DFT results

- a single Mn adatom at a close-packed step of Al(100): transition-state theory on PBEsol with r²SCAN+rVV10's prefactor (remark: the same calculation in r2SCAN+rVV10 missed its lab check on barriers; the adatom is metastable, as it's lower once it enters or rearranges the surface; the prefactor is assumed, and may be tenfold off) rate per path of descending the step by exchange (25 °C) 7.2e+10 s⁻¹, rate per path of descending the step by exchange (100 °C) 1.7e+11 s⁻¹